First-principles data

Compound  Case  Theory  Remark  Log10 of the net rate per site in s⁻¹, ignoring competing reactions (150 °C)  Log10 of the net rate per site in s⁻¹, ignoring competing reactions (250 °C)  Log10 of the net rate per site in s⁻¹, ignoring competing reactions (350 °C)  Log10 of the net rate per site in s⁻¹, ignoring competing reactions (450 °C)
a-SiO₂ surface covered with fluorine at 4.1 atoms/nm²  reaction BuSH → SBu* + H* (by S-H scission, opening one of the surface's Si-O bonds; BuSH = butanethiol), 1.45 nm² periodic slab, gas held at 10 Pa  transition-state theory on ωB97M-V//r²SCAN+rVV10  r2SCAN+rVV10 missed its lab check on sticking probabilities; an unconfirmed saddle; one patch of a glass that a learned potential made; the product can fall back, so it assumes a further step that takes 1 s; the slab has a lower form; with estimated vibrations  -15.2  -12.8  -12.7  -12.7